Computed values

When Ga₃Ge₂ (Cmmm) is calculated with r²SCAN, the volume is 20.3 Å³/atom.
When Co4Pd6Pt4Be (I4/mmm) is calculated with r²SCAN, the volume is 13.5 Å³/atom.
When CsLiMgH₄ (P4/nmm) is calculated with r²SCAN, the volume is 14.9 Å³/atom.
When CuBi (P21/c) is calculated with optB86b-vdW, the volume is 23.7 Å³/atom.
We ran r²SCAN on Zr₇B₈N₃ (P3̄m1) and found that its volume is 10.9 Å³/atom.
When NdTi₅Sb (R3m) is calculated with r²SCAN, the volume is 21.6 Å³/atom.
We ran r²SCAN on Fe₃Ga₅O₁₂ (Pm) and found that its volume is 10.8 Å³/atom.
We ran r2SCAN+U on NiTiMoO6 (Pna21) and found that its volume is 10.7 Å³/atom.